DFT results

At the DFT-r2SCAN level, Y4Si3 (I-43d) shows a DOS at EF of 0.066 per eV per atom.
According to r²SCAN+rVV10, HfInAgTe3 (P21/m) has a Te 5s PDOS per atom integrated over occupied states of 1.8, a DOS-weighted average of E − E_VBM over occupied Te 5s states of -11.69 eV, a Te 5p PDOS per atom integrated over occupied states of 4.4 and a DOS-weighted average of E − E_VBM over occupied Te 5p states of -3.18 eV.
According to DFT-r2SCAN, Au2Pd8Te (C2/m) (remark: metallic, and in good metals electrons carry most of the heat) has a bulk/shear modulus ratio of 4.93, a vl of 4.01 km s⁻¹, a S-wave velocity VS of 1.60 km s⁻¹, a mean sound velocity vm of 1.82 km s⁻¹, a Debye characteristic temperature of 215 K and a κL,min of 0.63 W/m-K.
According to DFT-r2SCAN, Pd12CoCr3 (P4/mmm) has a maximum spin moment within an atomic sphere of 3.44 μB.
According to DFT-r2SCAN, Zr4NiSi4 (C2/m) has an average atomic basin volume of zirconium from Bader analysis of 14.9 Å3, an average atomic basin volume of nickel from Bader analysis of 15.2 Å3 and an average atomic basin volume of silicon from Bader analysis of 18.9 Å3.
At the r²SCAN+rVV10 level, C8H10N2O2 (P21) shows an average electron effective mass of 7.60 m₀.
When Er2S3O12 (Pbcn) is measured, the density is 3.678 g/cm³ (orthorhombic). At the DFT-r2SCAN level, Er2S3O12 (Pbcn) (remark: 4f levels left out) shows an energy above hull (E_hull) of 0.0 meV atom⁻¹ and a density of 3.84 g cm⁻³.
According to DFT-r2SCAN, Cu4NiZr (F-43m) has a DOS at EF of 0.31 per eV per atom.
At the DFT-r2SCAN level, Co9WNb2 (P4/mmm) shows a perceptual lightness L* of 85, an a* coordinate in CIELAB color space of 0.00, a CIELAB b* of -1 and a CIELAB chroma of 1.
At the r²SCAN+rVV10 level, BiSc6Sb5 (C2/m) shows an average Sc Bader charge of 1.57 e, an average Bi Bader charge of -1.47 e and an average Sb Bader charge of -1.60 e.
According to DFT-r2SCAN, GdBaLiS3 (Cmcm) has a formation energy per atom of -2.2 eV per atom.
According to r²SCAN+rVV10, KSrP (Pnma) has a formation energy per atom of -0.9 eV per atom.